Calculated properties

At the RPBE ΔSCF on r²SCAN+rVV10 geometries level, a surface Ru atom (bonded to 6 Al and 4 Ru, and to O of the adsorbate; 0.1 Å above the adsorbate-free surface's top heavy atom; one of 2 alike) beside reacted W(CO)6 (split into C4O4W (on Al and Ru) and 2 × CO (on Ru)) on clean RuAl(110) slab (adsorption density 1.00 nm⁻²) (remark: its lab check passed, but had no case like this; other products may be lower) shows a Ru 3d5/2 chemical shift referenced to the substrate's own Ru 3d5/2 line of -0.01 eV.